First-principles data

We ran r2SCAN meta-GGA on Mn2Au3Si [P63/mmc] and found that its magnetic moment per atom is 0.0 μB/atom.
When orthorhombic Ag2AlO(BO3) [No. 33] is calculated with r2SCAN meta-GGA, the magnetic moment per atom is 0.0 μB/atom.
We ran r2SCAN meta-GGA on triclinic BiOsO4 [No. 2] and found that its magnetic moment per atom is 0.0 μB/atom.
We ran r2SCAN meta-GGA on tetragonal LaFe4Si2 [No. 136] and found that its magnetic moment per atom is 1.4 μB/atom.
When orthorhombic YZn4Ge2 [No. 62] is calculated with r2SCAN meta-GGA, the magnetic moment per atom is 0.0 μB/atom.
When hexagonal dysprosium ferrite [No. 185] is calculated with r2SCAN meta-GGA (remark: 4f moments left out), the magnetic moment per atom is 0.0 μB/atom.
When tetragonal TlZr2O2 [No. 139] is calculated with r2SCAN meta-GGA, the magnetic moment per atom is 0.0 μB/atom.
We ran r2SCAN meta-GGA on tetragonal Cd2SnSiP4 [No. 82] and found that its magnetic moment per atom is 0.0 μB/atom.
We ran r2SCAN meta-GGA on Mn8Si [R-3m] and found that its magnetic moment per atom is 0.0 μB/atom.
When monoclinic lithium manganese dioxide [No. 14] is calculated with r²SCANh, the magnetic moment per atom is 0.0 μB/atom.
We ran r²SCAN+rVV10 on orthorhombic SnRu2Se4 [No. 29] and found that its magnetic moment per atom is 0.0 μB/atom.
When AuGaZrO4 [P31m] is calculated with r2SCAN meta-GGA, the magnetic moment per atom is 0.0 μB/atom.
We ran r2SCAN meta-GGA on tetragonal Mg2MnWN4 [No. 139] and found that its magnetic moment per atom is 0.0 μB/atom.
When monoclinic SrTiO [No. 12] is calculated with r2SCAN meta-GGA, the magnetic moment per atom is 0.0 μB/atom.
We ran r²SCAN+rVV10 on monoclinic Sn2O4Se [No. 10] and found that its magnetic moment per atom is 0.0 μB/atom.
We ran r2SCAN meta-GGA on monoclinic Mn2Co12P7 [No. 11] and found that its magnetic moment per atom is 0.6 μB/atom.
We ran r2SCAN meta-GGA on hexagonal Pr2Co12P7 [No. 174] (remark: 4f moments left out) and found that its magnetic moment per atom is 0.4 μB/atom.
We ran r2SCAN meta-GGA on monoclinic InGe3N5 [No. 6] and found that its magnetic moment per atom is 0.0 μB/atom.
When rhombohedral Li4InO2 [No. 166] is calculated with r²SCAN+rVV10, the magnetic moment per atom is 0.0 μB/atom.
When BiCuNi2O6 [Pnma] is calculated with r²SCAN+U+rVV10, the magnetic moment per atom is 0.6 μB/atom.
We ran r2SCAN meta-GGA on orthorhombic BaZnSb2O5 [No. 57] and found that its magnetic moment per atom is 0.0 μB/atom.
When Sc2VON2 [P3m1] is calculated with r2SCAN meta-GGA (remark: the magnetic order is undecided), the magnetic moment per atom is 0.0 μB/atom.
When monoclinic Cr2Si [No. 12] is calculated with r2SCAN meta-GGA, the magnetic moment per atom is 0.0 μB/atom.
When orthorhombic SrCuO2 [No. 63] is calculated with r2SCAN meta-GGA, the magnetic moment per atom is 0.0 μB/atom.
We ran r2SCAN meta-GGA on La3Y2Si5 [C2/m] (remark: the magnetic order is undecided) and found that its magnetic moment per atom is 0.1 μB/atom.
When rhombohedral Co3Cu5 [No. 166] is calculated with r2SCAN meta-GGA (remark: the magnetic order is undecided), the magnetic moment per atom is 0.7 μB/atom.
We ran r2SCAN meta-GGA on monoclinic ScAl3N4 [No. 8] and found that its magnetic moment per atom is 0.0 μB/atom.
We ran HSE06 hybrid DFT on BaSrVWO6 [R-3m] and found that its magnetic moment per atom is 0.0 μB/atom.
We ran r2SCAN meta-GGA on Y3AlN4 [Pca21] and found that its magnetic moment per atom is 0.0 μB/atom.
We ran r2SCAN meta-GGA on hexagonal ScAl3C3 [No. 194] and found that its magnetic moment per atom is 0.0 μB/atom.
When rhombohedral TaNi4CuZn3Ga [No. 160] is calculated with r2SCAN meta-GGA, the magnetic moment per atom is 0.0 μB/atom.
When monoclinic FePdAs [No. 11] is calculated with r2SCAN meta-GGA, the magnetic moment per atom is 0.0 μB/atom.